Q: What does r2SCAN+rVV10 give for a capacitor at V = 0 (film: wurtzite Al$_{0.67}$Sc$_{0.33}$N (0001), both electrodes: TaN (111) with N termination) (8 cation layers thick, ordered alloy with zigzag minority-cation chains, rocksalt TaN strained to match the film, abrupt interfaces, single domain, layers numbered from the interface the polarization points away from) (remark: not checked against measurements; the electrode is strained by up to 5.4%; an electrode reconstructed)?
A: The out-of-plane polar displacement of cations relative to anions in cation layer 7 is 0.49 Å and the out-of-plane polar displacement of cations relative to anions in cation layer 8 is 0.51 Å.

Q: What does r2SCAN+rVV10 give for a (0001) slab of Al$_{0.67}$Sc$_{0.33}$N in the wurtzite structure between the SrO faces of shorted SrIrO$_{3}$(001) electrodes (8 cation planes thick, ordered alloy with zigzag chains of the rarer cation, cubic perovskite SrIrO3 strained to fit the film, single domain, polarity named as it started, planes counted from the interface that the polarization points away from) (remark: not checked against measurements; the electrode is strained by up to 5.1%; the film didn't stay uniform, so its phase and any polarization are only the starting ones; an electrode reconstructed; an interface reacted)?
A: The out-of-plane polar displacement of cations relative to anions in cation layer 7 is 0.40 Å and the out-of-plane polar displacement of cations relative to anions in cation layer 8 is 0.34 Å.

Q: What does r2SCAN+rVV10 give for a polar tetragonal (P4mm) BaTiO$_{3}$(001) slab between the (001) faces of two short-circuited chromium electrodes (17 cation planes thick, ending in TiO2, bcc Cr strained to fit the film, abrupt single-domain model, planes counted from the interface that the polarization points away from) (remark: not checked against measurements)?
A: The out-of-plane polar displacement of cations relative to anions in cation layer 7 is 0.10 Å, the out-of-plane polar displacement of cations relative to anions in cation layer 8 is 0.08 Å, the out-of-plane polar displacement of cations relative to anions in cation layer 9 is 0.10 Å, the out-of-plane polar displacement of cations relative to anions in cation layer 10 is 0.08 Å, the out-of-plane polar displacement of cations relative to anions in cation layer 11 is 0.10 Å and the out-of-plane polar displacement of cations relative to anions in cation layer 12 is 0.08 Å.

Q: What does r2SCAN+rVV10 give for a polar tetragonal (P4mm) BaTiO$_{3}$(001) slab between the (001) faces of two short-circuited platinum electrodes (13 cation planes thick, ending in BaO, fcc Pt strained to fit the film, abrupt single-domain model, planes counted from the interface that the polarization points away from) (remark: not checked against measurements)?
A: The out-of-plane polar displacement of cations relative to anions in cation layer 7 is 0.15 Å, the out-of-plane polar displacement of cations relative to anions in cation layer 8 is 0.16 Å, the out-of-plane polar displacement of cations relative to anions in cation layer 9 is 0.16 Å, the out-of-plane polar displacement of cations relative to anions in cation layer 10 is 0.16 Å, the out-of-plane polar displacement of cations relative to anions in cation layer 11 is 0.16 Å and the out-of-plane polar displacement of cations relative to anions in cation layer 12 is 0.15 Å.

Q: What does r2SCAN+rVV10 give for (0001)-oriented wurtzite GaN between shorted (111)-oriented gold electrodes (sharp-interface monodomain model, 8 cation planes numbered from tail to head of P, Au (fcc, Fm-3m) strained to the film's in-plane cell) (remark: not checked against measurements)?
A: The out-of-plane polar displacement of cations relative to anions in cation layer 7 is 0.62 Å and the out-of-plane polar displacement of cations relative to anions in cation layer 8 is 0.67 Å.

Task: estimate the r2SCAN+rVV10 result for a shorted capacitor of wurtzite Al0.67Sc0.33N (0001) between Al(111) electrodes (8 cation planes thick, ordered alloy with zigzag chains of the rarer cation, fcc Al strained to fit the film, abrupt single-domain model, with 1 N added for each outermost cation at its top interface, polarized toward the top interface, planes counted from the interface that the polarization points away from) (remark: not checked against measurements; an electrode reconstructed).
Answer: out-of-plane polar displacement of cations relative to anions in cation layer 7 0.48 Å and out-of-plane polar displacement of cations relative to anions in cation layer 8 0.47 Å

Task: estimate the r2SCAN+rVV10 result for a shorted ferroelectric capacitor with P4mm KNbO$_{3}$(001) meeting the terminal Ir plane of IrAl(001) at both interfaces (17 cation layers, KO-terminated, CsCl-type IrAl strained to match the film, abrupt interfaces, single domain, layers numbered from the interface the polarization points away from) (remark: not checked against measurements; the electrode is strained by up to 6.1%).
Answer: out-of-plane polar displacement of cations relative to anions in cation layer 7 0.07 Å, out-of-plane polar displacement of cations relative to anions in cation layer 8 0.11 Å, out-of-plane polar displacement of cations relative to anions in cation layer 9 0.07 Å, out-of-plane polar displacement of cations relative to anions in cation layer 10 0.11 Å, out-of-plane polar displacement of cations relative to anions in cation layer 11 0.07 Å and out-of-plane polar displacement of cations relative to anions in cation layer 12 0.11 Å

Q: What does r2SCAN+rVV10 give for a shorted ferroelectric capacitor with P4mm KNbO$_{3}$(001) meeting the terminal Ru plane of RuAl(001) at both interfaces (17 cation layers, KO-terminated, CsCl-type RuAl strained to match the film, abrupt interfaces, single domain, layers numbered from the interface the polarization points away from) (remark: not checked against measurements; the electrode is strained by up to 5.8%)?
A: The out-of-plane polar displacement of cations relative to anions in cation layer 7 is 0.09 Å, the out-of-plane polar displacement of cations relative to anions in cation layer 8 is 0.14 Å, the out-of-plane polar displacement of cations relative to anions in cation layer 9 is 0.09 Å, the out-of-plane polar displacement of cations relative to anions in cation layer 10 is 0.14 Å, the out-of-plane polar displacement of cations relative to anions in cation layer 11 is 0.08 Å and the out-of-plane polar displacement of cations relative to anions in cation layer 12 is 0.14 Å.

Task: estimate the r2SCAN+rVV10 result for a polar tetragonal (P4mm) PbTiO$_{3}$(001) slab between the (001) faces of two short-circuited silver electrodes (17 cation planes thick, ending in PbO, fcc Ag strained to fit the film, abrupt single-domain model, planes counted from the interface that the polarization points away from) (remark: not checked against measurements; the electrode is strained by up to 5.0%).
Answer: out-of-plane polar displacement of cations relative to anions in cation layer 7 0.28 Å, out-of-plane polar displacement of cations relative to anions in cation layer 8 0.23 Å, out-of-plane polar displacement of cations relative to anions in cation layer 9 0.28 Å, out-of-plane polar displacement of cations relative to anions in cation layer 10 0.23 Å, out-of-plane polar displacement of cations relative to anions in cation layer 11 0.28 Å and out-of-plane polar displacement of cations relative to anions in cation layer 12 0.23 Å

Q: What does r2SCAN+rVV10 give for a wurtzite-structured GaN(0001) thin film with titanium-terminated TiB$_{2}$(0001) top and bottom electrodes shorted together (8 cation monolayers, AlB$_{2}$-structured TiB$_{2}$ epitaxially strained to the film, atomically sharp interfaces, single domain, layers counted from the interface P points away from) (remark: not checked against measurements; the electrode is strained by up to 5.2%)?
A: The out-of-plane polar displacement of cations relative to anions in cation layer 7 is 0.68 Å and the out-of-plane polar displacement of cations relative to anions in cation layer 8 is -0.99 Å.

Task: estimate the r2SCAN+rVV10 result for a polar tetragonal (P4mm) PbTiO$_{3}$(001) slab between the (001) faces of two short-circuited platinum electrodes (16 cation planes thick, ending in TiO2 below and PbO above, fcc Pt strained to fit the film, abrupt single-domain model, polarized away from the top interface, planes counted from the interface that the polarization points away from) (remark: not checked against measurements).
Answer: out-of-plane polar displacement of cations relative to anions in cation layer 7 0.34 Å, out-of-plane polar displacement of cations relative to anions in cation layer 8 0.27 Å, out-of-plane polar displacement of cations relative to anions in cation layer 9 0.34 Å, out-of-plane polar displacement of cations relative to anions in cation layer 10 0.27 Å, out-of-plane polar displacement of cations relative to anions in cation layer 11 0.34 Å and out-of-plane polar displacement of cations relative to anions in cation layer 12 0.27 Å

Task: estimate the r2SCAN+rVV10 result for a capacitor at V = 0 (film: wurtzite AlN (0001), both electrodes: CoAl (001) with Al termination) (8 cation monolayers, CsCl-structured CoAl epitaxially strained to the film, atomically sharp interfaces, single domain, layers counted from the interface P points away from) (remark: not checked against measurements).
Answer: out-of-plane polar displacement of cations relative to anions in cation layer 7 0.61 Å and out-of-plane polar displacement of cations relative to anions in cation layer 8 0.63 Å

Q: What does r2SCAN+rVV10 give for a shorted capacitor of tetragonal (P4mm) PbTiO3 (001) between Co-ended CoAl(001) electrodes (17 cation planes thick, ending in PbO, CsCl-type CoAl strained to fit the film, abrupt single-domain model, planes counted from the interface that the polarization points away from) (remark: not checked against measurements)?
A: The out-of-plane polar displacement of cations relative to anions in cation layer 7 is 0.41 Å, the out-of-plane polar displacement of cations relative to anions in cation layer 8 is 0.31 Å, the out-of-plane polar displacement of cations relative to anions in cation layer 9 is 0.41 Å, the out-of-plane polar displacement of cations relative to anions in cation layer 10 is 0.31 Å, the out-of-plane polar displacement of cations relative to anions in cation layer 11 is 0.41 Å and the out-of-plane polar displacement of cations relative to anions in cation layer 12 is 0.31 Å.

Task: estimate the r2SCAN+rVV10 result for a tetragonal P4mm BaTiO$_{3}$(001) slab between two TiC(001) contacts held at the same potential (17 cation planes thick, ending in BaO, rock-salt TiC strained to fit the film, abrupt single-domain model, planes counted from the interface that the polarization points away from) (remark: not checked against measurements; the electrode is strained by up to 8.2%).
Answer: out-of-plane polar displacement of cations relative to anions in cation layer 7 0.13 Å, out-of-plane polar displacement of cations relative to anions in cation layer 8 0.15 Å, out-of-plane polar displacement of cations relative to anions in cation layer 9 0.13 Å, out-of-plane polar displacement of cations relative to anions in cation layer 10 0.15 Å, out-of-plane polar displacement of cations relative to anions in cation layer 11 0.13 Å and out-of-plane polar displacement of cations relative to anions in cation layer 12 0.15 Å

Task: estimate the r2SCAN+rVV10 result for a short-circuited SrRuO$_{3}$/PbTiO$_{3}$/SrRuO$_{3}$ (001) capacitor with a tetragonal P4mm film and SrO-terminated electrodes (single-domain TiO$_{2}$-terminated slab at -2% biaxial misfit strain, 17 cation layers thick, cubic perovskite SrRuO$_{3}$ constrained to the slab's in-plane lattice, abrupt contacts, polarization directed away from the contact where layer numbering starts) (remark: not checked against measurements).
Answer: out-of-plane polar displacement of cations relative to anions in cation layer 7 0.30 Å, out-of-plane polar displacement of cations relative to anions in cation layer 8 0.34 Å, out-of-plane polar displacement of cations relative to anions in cation layer 9 0.30 Å, out-of-plane polar displacement of cations relative to anions in cation layer 10 0.34 Å, out-of-plane polar displacement of cations relative to anions in cation layer 11 0.30 Å and out-of-plane polar displacement of cations relative to anions in cation layer 12 0.34 Å

Q: What does r2SCAN+rVV10 give for a wurtzite-structured Al$_{0.67}$Sc$_{0.33}$N(0001) thin film with tungsten-terminated WN(0001) top and bottom electrodes shorted together (8 cation planes thick, ordered alloy with zigzag chains of the rarer cation, NiAs-type WN strained to fit the film, abrupt single-domain model, planes counted from the interface that the polarization points away from) (remark: not checked against measurements)?
A: The out-of-plane polar displacement of cations relative to anions in cation layer 7 is 0.54 Å and the out-of-plane polar displacement of cations relative to anions in cation layer 8 is 0.57 Å.